Simulation summary

Task: estimate the PBE+U result for Mn7NiCr4O16 [#21].
Answer: total magnetic moment per atom 0.11 Bohr magnetons per atom

Task: estimate the LDA (VWN) result for IrCoNiAl3 [#99] (using the IrPtNiAl3 cell parameters).
Answer: total magnetic moment per atom 0.00 Bohr magnetons per atom

Q: What does LAK give for PbCaFeTaO6 [#216] (external pressure of 3 GPa)?
A: The total magnetic moment per atom is 0.21 Bohr magnetons per atom.

Task: estimate the vdW-DF-cx result for AgCoPdSn [#6].
Answer: total magnetic moment per atom 0.34 Bohr magnetons per atom